According to PBEsol on HSE06 geometries, Zn on Si's site next to Zn on Si's site in diamond cubic Si (Fd-3m) (charge 0, spin 1, about D3d symmetry, nucleus: Si with 4 Si at 2.36 Å, 3.83 Å from the atom with the most spin, mean of 6 alike) (remark: the ground state is unsure; probably depends on the cell's size; the isotropic part lacks core polarization) has an isotropic ²⁹Si hyperfine coupling a of -1.92 MHz and an axial ²⁹Si hyperfine coupling b (A∥ = a + 2b) of -0.99 MHz.